An O atom (bonded to 2 In and 1 Ga at 1.91 to 2.10 Å) in amorphous InGaZnO4 (cooled at 270 K/ps) (defect-free, quenched sample 4) was studied in r2SCAN (remark: such values missed their lab check; a learned potential made the glass), where its ¹⁷O quadrupole coupling constant (C_Q) equals 4.90 MHz and its ηQ equals 0.48.